DFT results

Task: estimate the rVV10 result for PdO$_2$F$_2$ in P$\bar{1}$.
Answer: K$_0$ 34 GPa

Q: What does TPSS give for Sc$_4$NO$_3$ in Pm$\bar{3}$m?
A: The atomic volume is 11.2 Å3/atom.

Task: estimate the PET-OMAD-S (machine-learned potential) result for CaMgTi$_2$O$_6$ in R3.
Answer: S-wave velocity of the polycrystalline material 4.517 km s⁻¹ and Debye temperature (elastic) 674.2 K

Q: What does PBEsol give for LaY2LuO6 in P3m1 (remark: without LO-TO splitting)?
A: The highest optical phonon frequency at Γ is 547 cm^-1.

Task: estimate the PBEsol result for MgBeGe$_2$P$_4$ in I$\bar{4}$ (biaxially strained by +2% in the (110) plane) (remark: without LO-TO splitting).
Answer: highest optical phonon frequency at Γ 512 cm^-1

Task: estimate the r2SCAN result for Zr$_8$Ni$_3$Ge in P422 (remark: without LO-TO splitting).
Answer: highest optical phonon frequency at Γ 228 cm^-1

Q: What does AM05 give for Cd$_7$Sn$_3$ in C2/m (remark: doubtful: it includes the strain energy of another functional's geometry)?
A: The heat of formation is 0.04 eV atom⁻¹.

Q: What does sX-LDA give for InGaBP$_3$ in P6$_3$mc (-3% equibiaxial strain in (0001), other strain components zero) (remark: doubtful: the gap is so narrow that the bands may be crossed or inverted)?
A: The calculated E$_g$^dir is 0.338 eV.

Q: What does optPBE-vdW give for Zr8HfTiGa2 in I4/mmm (remark: doubtful: it includes the strain energy of another functional's geometry)?
A: The heat of formation is -0.13 eV atom⁻¹.

Q: What does PBEsol give for Al$_3$Cu$_2$ in I4/mmm (at a pressure of 4 GPa)?
A: The atomic volume is 13.5 Å3/atom.

Q: What does PBEsol give for Sc6Pd3LiAg2 in Immm?
A: The K$_0$ is 97 GPa.

Q: What does HSE06 give for ordered AlP$_{0.6}$As$_{0.4}$ in I$\bar{4}$m2?
A: The calculated E$_g$^dir is 2.332 eV.

Task: estimate the MACE-MPA-0 (machine-learned potential) result for SiGe in R-3m (+0.75% biaxial strain in the (0001) plane).
Answer: atomic volume 21.9 Å3/atom

Task: estimate the r2SCAN+D4 result for RbO$_2$Cl in Cmcm (biaxially strained by +1% in the (001) plane).
Answer: minimum optical phonon frequency ω$_{min}$ at the Γ point (imaginary modes negative) 25.47 cm^-1, average high-frequency dielectric constant 2.463 and isotropically averaged refractive index n(λ → ∞) 1.569

Task: estimate the PET-MAD-S 1.6 (machine-learned potential) result for ordered Cd$_{0.75}$Zn$_{0.25}$S$_{0.5}$Te$_{0.5}$ in P3m1 (at a pressure of 6 GPa).
Answer: minimum optical phonon frequency ω$_{min}$ at the Γ point (imaginary modes negative) 18.86 cm^-1

Q: What does PBEsol give for VIr$_2$Rh in P4/mmm (remark: without LO-TO splitting)?
A: The highest optical phonon frequency at Γ is 225 cm^-1.

Task: estimate the r2SCAN result for Ag$_2$ZnSiTe$_4$ in I$\bar{4}$.
Answer: cell parameter a 6.333 Å, unit-cell edge length c 11.92 Å, crystal density 5.694 g/cm3 and average nearest-neighbor distance 2.617 Å

Q: What does r2SCAN give for Ta2Co in I4/mcm (-1% biaxial strain in the (001) plane)?
A: The average DOS within approximately ±0.2 eV of the Fermi level is 0.829 states/eV per atom, the strain energy is 4.587 meV per atom and the mean in-plane stress σ$_∥$ (positive = tensile) is -4.738 GPa.

Q: What does GAM give for A15 V$_3$Ga?
A: The average DOS within approximately ±0.2 eV of the Fermi level is 1.911 states/eV per atom.

Task: estimate the PBEsol result for wurtzite InSb (+3.6% shear deformation between [1$\bar{1}$00] and [0001]).
Answer: minimum optical phonon frequency ω$_{min}$ at the Γ point (imaginary modes negative) 28.00 cm^-1

Q: What does SevenNet-l3i5+D3(BJ) (machine-learned potential) give for La2SeO5 in Aem2 (remark: without LO-TO splitting)?
A: The highest optical phonon frequency at Γ is 789 cm^-1.

Task: estimate the HISS result for Fr$_2$MoOCl$_5$ in I4mm.
Answer: hole effective mass (harmonic mean over directions) 3.630 m_0, G$_H$ 4.87 GPa, VRH Young's modulus 12.47 GPa, elastic constant C$_{11}$ 14.54 GPa, elastic constant C$_{12}$ 5.14 GPa and elastic constant C$_{13}$ 7.37 GPa

Task: estimate the HISS+SOC result for AgCuZn$_2$ in I$\bar{4}$m2.
Answer: average DOS within approximately ±0.2 eV of the Fermi level 0.202 states/eV per atom and Fermi velocity averaged over the Fermi surface 14.12 10⁵ m/s

Task: estimate the PBEsol result for Ba$_2$SbAsO$_6$ in Fm$\bar{3}$m.
Answer: heat of formation -2.03 eV atom⁻¹